Computed values

Task: estimate the RPBE result for BaTiO3 in P4mm (tetragonal perovskite structure, in tension along [111], other stresses relaxed) (remark: in r2SCAN the structure is unstable, or nearly so, even before it's strained).
Answer: true tensile stress (at 1% tensile strain) 0.80 GPa

Task: estimate the ωB97M-V//ωB97X-D3(BJ) result for the gas-phase ion-pair formation e⁻ + Me2S → SMe⁺ (rearranged) + CH3⁻ + e⁻ (parent molecule: dimethyl sulfide) (remark: not checked against measurements).
Answer: thermochemical threshold energy at 0 K 10.92 eV

Q: What does r2SCAN meta-GGA give for O bound to a monovacancy in rhenium in P63/mmc (O next to 3 Re, including the vacancy's formation, O taken from O2 gas) (remark: not checked against measurements)?
A: The solution energy (without zero-point energy) is 1.11 eV and the solution energy (with zero-point energy) is 1.15 eV.

Task: estimate the r2SCAN meta-GGA result for the Ge_Al-Zn_Al complex in wurtzite aluminum nitride (in its lowest form at each charge) (remark: not checked against measurements).
Answer: lowest principal value of the elastic dipole (positive if it expands the crystal) (charge +1, Fermi level at the valence band top) 3.2 eV, middle principal value of the elastic dipole (positive if it expands the crystal) (charge +1, Fermi level at the valence band top) 3.8 eV and highest principal value of the elastic dipole (positive if it expands the crystal) (charge +1, Fermi level at the valence band top) 8.1 eV

Q: What does DFT (PBEsol) give for wurtzite GaN with Be on 8.33% of the cation sites and Ge on 8.33% of the cation sites (stress-free, one quasi-random Ga40Be4Ge4N48 cell, uniform polarization reversal through the layered hexagonal structure) (remark: not checked against measurements)?
A: The switching barrier is 431.4 meV per formula unit, the energy of the reversed state relative to the start, with the dopants left in place is -0.8 meV per formula unit and the spontaneous polarization (half the charge switched along c) is 136.3 μC/cm².

Q: What does r²SCAN+rVV10 give for the band of the O-H stretch of hydrogen-bonded OH bonded to Si (the highest in wavenumber of 3 such; one mode per cell) at the reacting site after the step O-H* + SiMe3(NEt2) → O-SiMe2(NEt2)* + CH4 on amorphous SiO2 with 4.1 OH per nm² (1.5 nm² cell) (remark: such values missed their lab check in r2SCAN+rVV10; one small patch, and a learned potential made the glass; the product may have lower forms; rough for a hydrogen-bonded group)?
A: The anharmonic wavenumber (Morse estimate) is 3233 cm-1.

Task: estimate the PBEsol + harmonic transition-state theory on rescaled r²SCAN geometries and vibrations result for B migration by the interstitial mechanism in NbAl3 in I4/mmm (in the fastest direction, nearly isotropic) (remark: not checked against measurements).
Answer: log10 of the diffusivity in m²/s (100 °C) -35.4, log10 of the diffusivity in m²/s (400 °C) -22.2, log10 of the diffusivity in m²/s (800 °C) -16.0, activation energy of diffusion (Arrhenius slope at 400 °C) 2.21 eV and log10 of the diffusion prefactor D0 in m²/s (400 °C) -5.6

Q: What does RPBE//r²SCAN+rVV10 give for the reaction Ti(NMe2)* + 3 F* → Ti vacancy + TiF3(NMe2)(g) at a top Ti atom (originally bonded to 4 O and 2 F) on fluorinated anatase TiO2(101) with an F coverage of 10.3 nm⁻² (1.16 nm² cell) (remark: not checked against measurements)?
A: The desorption energy of the etch product is 1.26 eV.